Simulation summary

1. pristine Ag(111), ordered monolayer of the thiol C12H26S (R-SH → RS* + ½ H2, R = dodecyl), 4.63 molecules per nm², 1 per cell: rev-vdW-DF2 (remark: not checked against measurements; without the metal adatoms that real thiolates bind) energy of reaction per attached molecule starting from the unfunctionalised substrate and the gas (negative if downhill) -1.64 eV, area-normalized reaction energy with respect to the uncoated substrate and the vapor (negative values favorable) -7.6 eV/nm²
2. Si(111), with one H on each top Si atom, ordered monolayer of the alkene C8H8 (Si-H* + R-CH=CH2 → Si-CH2CH2R*, R = phenyl), 3.13 molecules per nm², 2 per cell: r2SCAN+rVV10 on rev-vdW-DF2 geometries (remark: not checked against measurements) energy of reaction per attached molecule starting from the unfunctionalised substrate and the gas (negative if downhill) -1.65 eV